[r2SCAN+rVV10] perovskite (SrTiO₃)_8 containing 4 Sr-site Ca and 4 Ti-site Hf, single stress-free SQS cell, P1 (remark: not checked against measurements): effective number of nearest neighbors around Ca = 7.5, largest calcium shift from the ideal position = 0.28 angstrom, average Ti bond length = 1.953 angstrom, shortest bond distance involving titanium = 1.845 angstrom, effective number of nearest neighbors around Ti = 5.6, largest titanium shift from the ideal position = 0.15 angstrom